{"compound": "Zr2IrCo", "space_group": "R-3m", "system": "neutral Co-on-Zr antisite, 32-atom cell, from the pure elements", "method": "r²SCAN", "defect formation energy [eV]": 1.76}
{"compound": "(110)-oriented tetragonal Ta3MnRu2 surface", "space_group": "P4/mmm", "system": "d_slab = 4.3 Å", "method": "r2SCAN+rVV10", "work function [eV]": 4.60}